formula & case & theory & remark & result \\
\hline
bare α-SiO$_{2}$ (quartz) (0001), siloxane-closed & one impact of a neutral 25 eV Ar atom, at normal incidence, lateral offsets 1.66 Å from O at the top and 1.59 Å from O 0.2 Å down from the top, surface at 0 K & RPBE on r2SCAN geometries & not checked against measurements; a longer run might end differently; one trajectory, not a mean & permanent energy change from the Ar impact (relaxed slab with the Ar and any ejected species at rest, vs. untouched slab and free projectile) 3.01 eV \\
Si(100)-(2×1), with one Br on each dimer atom & one impact of a neutral 75 eV Ar atom, incident along the normal, aimed at a point 0.1 Å from the highest Si atom, on a line that passes 0.77 Å from Br 2.1 Å above the top and 0.10 Å from Si at the top, slab at 0 K & PBEsol on r2SCAN geometries & not checked against measurements; not converged with the k-mesh; a longer run might end differently; one trajectory, not a mean & E$_{final}$ − E$_{initial}$ (relaxed slab + outgoing species at rest vs. untouched slab + free projectile) 13.41 eV \\
Mo(110), with half a layer of O in threefold hollows (2×1) & one impact of a neutral 25 eV Xe atom, incident along the normal, on a line that passes 0.97 Å from Mo 0.1 Å below the top and 1.70 Å from Mo at the top, slab at 0 K & RPBE on r2SCAN geometries & not checked against measurements; one trajectory, not a mean & E$_{final}$ − E$_{initial}$ (relaxed slab + outgoing species at rest vs. untouched slab + free projectile) 0.52 eV \\